1T-TiTe2 [P-3m1], Ir substituting for Ti, 1 in 9
functional: optB88-vdW
N(E) within ~0.4 eV of E_F: 0.484 states/eV per atom

Ni2 Sb2 Sr1 [No. 129], (100) slab, 8.9 Å film
functional: PBEsol
surface formation energy: 0.81 J/m2